Simulation summary

Crystal  Symmetry  Case  Functional  Remark  Result
rutile-type O₂Ru  -  neutral vacancy on the oxygen sublattice, simulation box of 24 atoms  r2SCAN  -  mean outward shift of the defect site's first shell of neighbours 0.028 Å; largest shift of a host atom 0.076 Å
ordered In₀.₅Al₀.₅N (010) surface  Pmc2₁  11.6 Å thick film  CHGNet 0.3.0 (machine-learned potential)  -  surface energy 0.8 J/m2
Al₂Si₂Sr  P3̄m1  lead replacing aluminum, 1 out of 12  PBEsol  -  density of states within about 0.4 eV of the Fermi level 0.172 states/eV per atom
KNaNbO₆Ta  R3m  -  MACE-MPA-0+D3(BJ) (machine-learned potential)  doubtful: the cell and its end members may not have kept one structure  energy of mixing from K2TaNbO6 and Na2TaNbO6 in the R3m structure 3.708 meV/atom